Calculated properties

Compound & Space group & Case & Functional & Remark & Defect formation energy [eV] \\
\hline
CaCu7O12 & Im-3 & neutral N interstitial, 40-atom cell, from the pure elements & SOGGA & doubtful: it includes the strain energy of another functional's geometry & 1.46 \\
Ca2Ni4ZnP3 & P-4m2 & neutral calcium vacancy (V_Ca), 30-atom cell, from the pure elements & DFT-HSE06 & doubtful: it includes the strain energy of another functional's geometry & 3.45 \\
Ag2Cu3 & P42/m & neutral copper vacancy (V_Cu) (next to 4 Ag and 8 Cu), 30-atom cell, Ag-rich & vdW-DF2 & doubtful: it includes the strain energy of another functional's geometry & 0.43 \\
WMoGeSi3 & P4mm & neutral germanium-on-molybdenum antisite defect (Ge_Mo), 24-atom cell, from the pure elements & DFT-r2SCAN & - & 6.03 \\